Calculated properties

pyrite-type MgSe2 was studied in r2SCAN+rVV10, where its calculated energy band gap equals 2.1 eV.
Within HSE06, Sr2TbRuO6 (P21/c) (remark: 4f levels left out) is found to have a calculated energy band gap of 2.4 eV.
TaBr4Cl (P-1) was studied in HSE06, where its calculated energy band gap equals 3.1 eV.
Within r2SCAN, Cs5Bi2 (Ibam) is found to have a calculated energy band gap of 0.0 eV.
dipotassium ditelluride (K2Te2) (P63/mmc) was studied in HSE06, where its calculated energy band gap equals 1.5 eV.
AuAsS (P21/m) was studied in HSE06, where its calculated energy band gap equals 0.5 eV.
Within TASK, Zn4OSe3 (P-43m) is found to have a calculated energy band gap of 1.6 eV.
Y2GeP (C2/m) was studied in HSE06, where its calculated energy band gap equals 0.0 eV.